DFT results

TASK gives Mg on In's site near the interface of amorphous HfO2 on amorphous In3GaZn2O8 (1.1 Å into the amorphous In3GaZn2O8 from interface 2, at a site bonded to 6 O) (remark: one site in one model; the glass itself may hold the carrier; involves a charge at which the stack's own anions bond to each other; not converged with the cell's size; the same calculation in HSE06 missed its lab check) a defect level (+1/-1) above EV of a-In₃GaZn₂O₈ of 0.17 eV.